## low quartz (SiO2), complex formed by an interstitial Li atom and a Si vacancy defect (Li_i–Vac_Si), charge -2, spin 1/2, about C1 symmetry, nucleus: Si with 4 O at 1.59 to 1.65 Å, 3.59 Å from the atom with the most spin
DFT-HSE06 results
remark: HSE06, which gave the structure, may spread the hole too far; the isotropic part lacks core polarization
Fermi-contact hyperfine coupling a for silicon-29: 0.37 MHz
anisotropic ²⁹Si hyperfine constant b (A∥ = a + 2b): -3.48 MHz

## beta-Si3N4 (P63/m), As on N's site, charge -3, spin 1/2, on the N site with 3 Si at a mean 1.74 Å, about C1 symmetry, nucleus: Si with 3 N at 1.78 to 1.84 Å and 1 As at 2.33 Å, 2.33 Å from the atom with the most spin
DD-PBE0 on HSE06 geometries results
remark: this charge is never the stable one; the isotropic part lacks core polarization
Fermi-contact hyperfine coupling a for silicon-29: -239 MHz
anisotropic ²⁹Si hyperfine constant b (A∥ = a + 2b): -17.9 MHz

## diamond cubic Si (Fd-3m), Zn on Si's site next to interstitial Fe, charge 0, spin 2, about Cs symmetry, nucleus: Si with 3 Si at 2.35 to 2.39 Å, 1 Zn at 2.47 Å and 1 Fe at 2.56 Å, 2.56 Å from the atom with the most spin, mean of 2 alike
r²SCAN on HSE06 geometries results
remark: the isotropic part lacks core polarization
Fermi-contact hyperfine coupling a for silicon-29: -16.8 MHz
anisotropic ²⁹Si hyperfine constant b (A∥ = a + 2b): -4.45 MHz

## Si2N2O (Cmc21), F on O's site next to a vacancy of N, charge +1, spin 1/2, about C1 symmetry, nucleus: Si with 1 O at 1.61 Å and 2 N at 1.70 to 1.73 Å, with the most spin
r²SCAN on HSE06 geometries results
remark: this charge is never the stable one; the isotropic part lacks core polarization
Fermi-contact hyperfine coupling a for silicon-29: -370 MHz
anisotropic ²⁹Si hyperfine constant b (A∥ = a + 2b): -28.7 MHz